Calculations on a sheet of PdGeSe4 in P2/m (1 layer) with HSE12s yield a theoretical smallest direct gap of 1.179 eV. With r2SCAN+rVV10, we obtain for Pt substituting for Ge in α-GeSe in Pnma (25% Pt) a mean distance from the doped site to its 3 nearest neighbours of 2.443 Å and a change in volume per atom of -7.001 %. Calculations on a neutral Fe vacancy defect (Vac_Fe) in FeRh₂Sn in #139 (vs. pure elements, 32 atoms/cell) with PBEsol yield a defect formation energy of 0.5 eV. With PBEsol, we obtain for the (10-10) surface of AuCoS2 in R-3m (3.8 Å film) (remark: doubtful) a surface energy of 0.9 J/m2. Calculations on a Si dopant on a Pb site (Si_Pb) in tetragonal PbTiO₃ in #99 (1/8 substitution) with HSE06 (remark: doubtful) yield a theoretical widest gap near the Fermi level of 1.668 eV. Calculations on a Zn dopant on a Cu site (Zn_Cu) in Ca₄Cu in #9 (1/6 substitution) with PBEsol yield a substitution energy of -0.4 eV. With TM, we obtain for Lu substituting for Y in Y2Pt9Sb in P4/mmm (1 in 4) a density of states within about 0.4 eV of the Fermi level of 0.508 states/eV per atom. With HSE06, we obtain for a Se dopant on a Sb site (Se_Sb) in Cs₄Au₂AsSb in #38 (1/4 substitution) a theoretical widest gap near the Fermi level of 1.417 eV and a theoretical gap between filled and empty levels of 0.000 eV. Calculations on a KNaGe₂As₂(11-20) slab in #156 (film thickness 3.8 Å) with PBEsol+D3(BJ) (remark: doubtful: it includes the strain energy of another functional's geometry) yield a surface energy of 0.6 J/m2. Calculations on a Ba₂Pt₂Al(11-20) slab in #166 (film thickness 6.5 Å) with HISS (remark: doubtful: it includes the strain energy of another functional's geometry) yield a surface energy of 0.6 J/m2. With HSE06, we obtain for an In₃Al₂AsSb₄(100) slab in #119 (film thickness 4.5 Å) a theoretical band gap of 1.2 eV. With r²SCAN, we obtain for SrCu₂SnSb₂ in #164 a density of states within about 0.4 eV of the Fermi level of 0.179 states/eV per atom.